DD-PBE0 on HSE06 geometries predicts that substitutional Au in cubic diamond (C) (charge +2, spin 1/2, about C3v symmetry, nucleus: Au with 7 C at 1.89 to 2.54 Å, part of the defect, 1.89 Å from the atom with the most spin) (remark: transition-metal guests' couplings missed their lab check; the orbital term is left out, and may be large) has a ¹⁹⁷Au isotropic hyperfine coupling constant of -31.4 MHz and a dipolar part T of the ¹⁹⁷Au hyperfine coupling (A∥ = a_iso + 2T) of 38.7 MHz.

PBE0-D3(BJ) on r²SCAN+rVV10 geometries predicts that one CO2 molecule in borosilicate glass with four B to 15 Si (modelled as Si30B8O72) (at one cell's lowest site, centred 2.85 Å from the nearest atom of the undisturbed glass, closest contact C to O 2.86 Å) (remark: not checked against measurements; the glass is a bond-switching model) has a gas insertion energy E_ins (w.r.t. the free gas, negative for binding) of -0.39 eV.

r²SCAN on r²SCAN+rVV10 geometries predicts that a free-standing (001) film of 6 cation layers cut from tetragonal (P42/nmc) Hf0.5Zr0.5O2 (indexed on a 3.6 × 3.6 × 5.2 Å cell, Hf and Zr in alternate planes, with 1 HCl taken up on each face per 26 Å² cell) (remark: not checked against measurements; the film left that phase as it relaxed, and what it became depends on the search; the bare film is only metastable) has a [E(slab + n HCl) − E(bare slab) − n E(HCl)]/n of -1.923 eV.

r²SCAN predicts that the Sn–vacancy complex (Sn_Ga–V_Ga) in InGaZnO4 in No. 10 (ordered cations, spin moment of 2 μB in the 0 charge state and 1 μB in the -1 charge state) (remark: one charge is never the lowest (negative U); the spin is unsure; such values missed their lab check) has a full width at half maximum of the emission band at 0 K for electron capture at charge 0 of 0.36 eV.

BEEF-vdW on rev-vdW-DF2 geometries gives an ordered monolayer of the alcohol C12H26O (R-OH → RO* + ½ H2, R = dodecyl) on bare Ag(111) (remark: not checked against measurements; a small difference, which magnifies errors) a ΔE per added molecule (3.97 → 4.63 molecules/nm², ΔE < 0 favorable) of 0.2 eV and a ΔE per added molecule (4.63 → 5.56 molecules/nm², ΔE < 0 favorable) of 1.6 eV.

r²SCAN predicts that an O atom (bonded to 3 Ga; 2.95 Å from the defect) at an O vacancy holding one H (charge +1; as H on metal; the missing O was bonded to 2 Ga and 1 Zn; nearest metals Ga at 1.7 Å, Zn at 2.0 Å, Ga at 2.5 Å, Ga at 2.8 Å and Ga at 3.2 Å) in amorphous Ga-Zn oxide (Ga:Zn = 5:1) (remark: such values missed their lab check; a learned potential made the glass) has a C_Q(¹⁷O) of 5.35 MHz and an EFG asymmetry parameter η of 0.22.

HSE06-D3(BJ)//r²SCAN+rVV10 with a CCSD(T) cluster correction gives the reaction O-BCl(OH)* + H2O → O-B(OH)2* + HCl (co-reactant's ligand exchange; following O-H* + BCl3 → O-BCl2* + HCl and then O-BCl2* + H2O → O-BCl(OH)* + HCl; the grafted B is bonded to one O of the surface) on α-cristobalite SiO2(101) at a hydroxyl coverage of 4.9 nm⁻² (one OH per silanol Si) (slab area 1.63 nm² per cell) (remark: not checked against measurements) an adsorption energy E_ads of the reactant (negative = exothermic) of -0.74 eV, an E_rxn (non-interacting reactants to non-interacting products) of -0.42 eV, a ΔE_rxn from separated reactants to products still adsorbed on the surface of -0.75 eV and an energy change on desorption of the product molecule (adsorbed → gas) of 0.32 eV.

RPBE on r²SCAN geometries gives Sb substituting for W in amorphous WSi2 (sample mean, one value per site) (remark: not checked against measurements; a learned potential made the glass; sites were chosen for an easy hop of the host's atom) an Em into a neighbouring V_W of 0.85 eV.

r²SCAN molecular dynamics gives one impact of a neutral 35 eV Ar atom on pristine Ru(0001) (incident at 90° to the surface plane, undeflected path 0.77 and 1.30 Å from Ru atoms at the top and 2.0 Å below it, respectively, target temperature 0 K, depth increasing inward from the highest host atom) (remark: one trajectory, not a mean) a depth of the incident particle at 1 fs of -4.02 angstrom, a depth of the incident particle at 6 fs of -3.37 angstrom, a depth of the incident particle at 11 fs of -2.72 angstrom, a depth of the incident particle at 16 fs of -2.07 angstrom, a depth of the incident particle at 21.4 fs of -1.43 angstrom and a depth of the incident particle at 25.3 fs of -1.09 angstrom.

r²SCAN predicts that Y-site vanadium in YAG (Y3Al5O12) has an unpaired electron count at charge +2 of 0.0, an unpaired electron count at charge +1 of 1, an unpaired electron count at charge 0 of 2, an unpaired electron count at charge -1 of 3, a m_loc(V), q = +1, PAW-sphere projection of 1.10 μ_B and a m_loc(V), q = 0, PAW-sphere projection of 1.89 μ_B.

harmonic transition-state theory on optB88-vdW//rev-vdW-DF2 predicts that the reaction Ti(N(CH3)2)3(Cp)* → Ti(N(CH3)2)2(Cp)* + N(CH3)2* on Si-terminated C54-TiSi2(111) precovered with 4.4 I per nm² (cell cross-section 1.82 nm^2) (remark: the same calculation in rev-vdW-DF2 missed its lab check on clean surfaces' barriers; the layer rearranges into a higher form than its reference, and a lower one may exist; may be too fast, as any rise to the separated fragments isn't counted) has a log10 of the forward rate coefficient in s⁻¹ at 200 °C of 2.0, a log10 of the forward rate coefficient in s⁻¹ at 300 °C of 3.6, a log10 of the forward rate coefficient in s⁻¹ at 400 °C of 4.8 and a log10 of the reactive uptake coefficient at 300 °C, excluding site blocking by the layer of -7.8.

r²SCAN+rVV10 gives a freestanding (-111)-oriented monoclinic Hf0.5Zr0.5O2 (P21/c) thin film with a thickness of 6 cation layers (Hf and Zr in alternate planes, bare, doped with 1 Si for Hf per 44 Å² cell, dopants in the middle layers) (remark: not checked against measurements) an average bond-vector distortion on doping, cation layer 1 from the surface, two-face average of 0.07 angstrom, an average bond-vector distortion on doping, cation layer 2 from the surface, two-face average of 0.12 angstrom and an average bond-vector distortion on doping, cation layer 3 from the surface, two-face average of 0.28 angstrom.

r²SCAN predicts that Ni3Sn4 in No. 12 (Ni3Sn4-type structure, axes b < c < a, β = 105°, in shear on (001) along [010], other stresses relaxed) has a lowest vibrational frequency of a small supercell strained 16.3% in shear (rigid translations removed, imaginary shown as negative) of 1.73 THz.

r²SCAN predicts that an In atom (bonded to 5 O; 3.55 Å from the defect) at interstitial H (charge -1; as a hydroxyl; nearest metals In at 2.6 Å, In at 2.6 Å, In at 2.9 Å, In at 3.2 Å and In at 3.5 Å) in amorphous In-Ga oxide (In:Ga = 3:1) (remark: such values missed their lab check, which had only other elements; a learned potential made the glass; metals trap two of the electrons, and in HSE06 such forms are almost never as stable as charge +1; the sign means little, as η is near 1) has a ¹¹⁵In NQCC (C_Q) of 280 MHz and an EFG asymmetry parameter η of 0.96.

rev-vdW-DF2 on r²SCAN+rVV10 geometries predicts that the reaction Se-Se + HCl → Se-Cl + H-Se of one molecule with one Se-Se bond in amorphous phase of As2Se3 (lowest value found among bonds of this type) (remark: the same calculation in r2SCAN+rVV10 missed its lab check on reaction energies; a learned potential made the glass; includes a settling of the glass itself) has an energy of reaction from the separated gas molecule and glass, negative when energetically favored of 0.07 eV.

ωB97M-V/SMD//B3LYP-D4 gives HF-mediated Si–N bond cleavage in the SiF3-NHSiH3 cluster model of SiN_x in water (2 added explicit waters, c(etchant) = 1 mol/L, along the associative path) (remark: this method missed its lab check) an Eel(INT3, adduct) − Eel(separated reactants) of -123.4 kJ mol⁻¹ and a ΔE_elec of the product complex vs. separated reactants of -128.1 kJ mol⁻¹.

r²SCAN predicts that an N vacancy with added H near the SiO2/GaN(1-100) interface (z = 0.5 Å into GaN, with z = 0 at interface 1) (remark: one site in one model; its depth differs with its charge; this method missed its lab check) has a Si–H separation at charge state +2 of 1.440 angstrom, a harmonic Si-H stretch wavenumber, charge state +2 of 2517 cm^-1, an anharmonic Si-H stretch wavenumber, charge state +2 of 2478 cm^-1, a harmonic ν(Si-D) at q = +2 of 1811 cm^-1 and an anharmonic ν(Si-D), q = +2 of 1790 cm^-1.

r²SCAN ΔSCF predicts that an O atom (bonded to 3 Hf at 2.01 to 2.22 Å; 2.9 Å from the defect's centre; 4.8 Å into the monoclinic HfO2(001) from the electrode's outer plane) at Cl on O's site (2.2 Å into the monoclinic HfO2(001) from the electrode's outer plane) in a stack of Ti3AlC(001)/m-HfO2(001)/Ti3AlC(001) stack (remark: atoms' shifts narrowly missed their lab check; one small model of the interface; the stack's own moments are left out; the oxide's binding energies are probably too high) has a Fermi-level-referenced O 1s binding energy (calibrated with one measured line) of 531.43 eV.

r²SCAN ΔSCF on r²SCAN+rVV10 geometries gives a C atom (in C2H5S; bonded to 2 H, C and S) of reacted EtSH (split into C2H5S (on Zn) and H2O (with OH from the slab, with no bond to the surface)) on hydroxylated wurtzite ZnO(10-10) slab with surface densities of 3.0 terminal OH, 3.0 bridging OH and 3.0 H2O per nm² (surface coverage 0.75 nm⁻²) (remark: its lab check passed, but had no case like this; other products may be lower) a C 1s binding energy (referenced to the vacuum level of the adsorbate-free surface, calibrated to one measured line) of 289.71 eV.

r²SCAN gives an O atom (bonded to 2 In and 2 Zn; 3.18 Å from the defect) at an O vacancy with one H 2.5 Å away (charge -1; as H on metal; the missing O was bonded to 4 In; the metals nearest to the vacant site are In at 1.6 Å, In at 1.9 Å, In at 2.4 Å, In at 2.6 Å and Zn at 3.6 Å) in amorphous In-Zn oxide (In:Zn = 2:1) (remark: such values missed their lab check; a learned potential made the glass; it may ionize in a larger cell; metals trap two of the electrons, and in HSE06 such forms are almost never as stable as charge +1) a C_Q(¹⁷O) of 1.13 MHz and an EFG asymmetry parameter η of 0.68.

r²SCAN+rVV10 predicts that a C atom (bonded to 2 H, C and Al; one of 2 alike) of intact adsorbed AlEt3 on bare GaAs(110) (coverage 0.74 per nm²) (remark: partly dissociated, with a bond stretched by over 18%) has a length of the C–H bond of 1.10 angstrom, a carbon–carbon bond length of 1.53 angstrom, a length of the C–Al bond of 1.97 angstrom and a height z (z = 0 at the top heavy atom of the adsorbate-free surface) of 3.1 angstrom.

LC-ωPBE-D3(BJ)/SMD//B3LYP-D4 predicts that Sn–O bond cleavage in Sn(OH)3-OSn(OH)3 (a cluster model of SnO2) by H2PO4⁻ in aqueous solution (extra explicit waters: 3, etchant: 1 M, path: new group binds to the metal first) (remark: this method missed its lab check; rough, as its top isn't a saddle; the metal has fewer neighbors than in many solids, so may react far more easily than its film; the metal may hold too few waters; ωB97M-V's barriers on metals are below measured ones; forms with a further bridge, which can be much lower, were left out) has a log10 of the reaction rate per bond in 1/s from the Eyring equation at 25 °C with 1 M etchant of 5.6.

rev-vdW-DF2//r²SCAN+rVV10 predicts that Ru(acac)3 adsorbed on amorphous HfO2 with 6.7 OH per nm² (molecularly adsorbed at 0.42 per nm²) (remark: not checked against measurements; partly dissociated, with a bond stretched by over 18%; one small patch, and a learned potential made the glass) has an adsorption energy, negative when adsorption is favourable of -1.22 eV.

LAK on r²SCAN geometries predicts that a Zn atom (bonded to 4 O; 3.27 Å from the defect) at an O vacancy holding two H (charge +2; as one H on metal and a hydroxyl; the missing O was bonded to 4 Zn; nearest metals Zn at 1.9 Å, Zn at 1.9 Å, Zn at 2.1 Å, Zn at 3.2 Å and Zn at 3.4 Å) in amorphous In-Zn-O with In:Zn = 1:3 (remark: such values missed their lab check; a learned potential made the glass; the sign means little, as η is near 1) has a C_Q(⁶⁷Zn) of 12.9 MHz.